tetragonal Ag2CdSiTe4 (space group I-42m, No. 121) by PET-OMAD-S+D3(BJ) (machine-learned potential) -> elastic constant C44 18.39 GPa, Poisson's ratio (Hill average) 0.383, longitudinal speed of sound in a polycrystal 3.424 km/s, transverse speed of sound in a polycrystal 1.492 km/s, elastic Debye temperature 162.3 K
VNb2 (space group P-3m1) by TASK (remark: doubtful) -> mean Fermi velocity 3.199 10⁵ m/s
trigonal sodium indium scandium sulfide (Na2InScS4) (space group P-3m1, No. 164) by r2SCAN-L -> electron effective mass 0.77 m_e
rhombohedral rubidium iron fluoride (RbFeF6) (space group R-3m, No. 166) by r2SCAN -> magnetic moment 0.38 μB/atom
ZnWO4 (space group I41/a) by ωB97X -> theoretical band gap 8.85 eV
hexagonal magnesium indium phosphide (MgIn2P2) (space group P63/mmc, No. 194) by PET-OMat-S (machine-learned potential) -> formation energy -0.28 eV/atom
C2INO (space group P-1), on the lattice of C2BrNO by HSE06+D3 -> theoretical smallest direct gap 3.200 eV
orthorhombic V-Ta compound VTa (space group Cmmm, No. 65), on the lattice of VMo by PBEsol -> density of states within about 0.2 eV of the Fermi level 1.486 states/eV per atom, mean Fermi velocity 4.469 10⁵ m/s, Drude plasma energy (mean over directions) 8.565 eV, resistivity times mean free path, ρλ (mean over directions) 3.698 10⁻¹⁶ Ω m²
tetragonal PtS, -1.5% uniaxial strain along [100], other dimensions held by BEEF-vdW -> lowest optical phonon at the zone centre (negative if imaginary) 101.1 cm⁻¹
L21 CrCo2Al, +1% biaxial strain in the (001) plane by optB88-vdW -> density of states within about 0.2 eV of the Fermi level 1.034 states/eV per atom, mean Fermi velocity 1.187 10⁵ m/s, spin polarisation near the Fermi level 99.13 %, largest spin moment on one atom 1.542 μB, energy relative to the unstrained cell 1.496 meV/atom, mean in-plane stress, positive in tension 2.004 GPa
ScIrCo4 (space group F-43m) by r2SCAN -> density 10.28 g/cm³, mean distance to the nearest neighbour 2.504 Å, lattice constant a 6.735 Å, mean distance from the Sc site to its 16 nearest neighbours 2.822 Å
tetragonal Nb-Rh compound NbRh (space group P4/mmm, No. 123), +2.4% shear strain between [100] and [001] by vdW-DF-cx (remark: without LO-TO splitting) -> highest zone-center phonon 224 cm-1
orthorhombic ordered Hf0.5Ti0.5N (space group Pmma, No. 51) by PET-OMAD-S (machine-learned potential) -> volume 10.4 Å³/atom
tetragonal magnesium yttrium silicide (Mg2YSi2) (space group P4/mmm, No. 123) by r2SCAN-L -> volume 19.8 Å³/atom
cubic Ag-La-Y-Al compound AgLaYAl (space group F-43m, No. 216) by HISS -> bulk modulus 60 GPa
tetragonal titanium niobium silicide (Ti2NbSi2) (space group P4/mbm, No. 127) by LDA -> density of states within about 0.4 eV of the Fermi level 0.526 states/eV per atom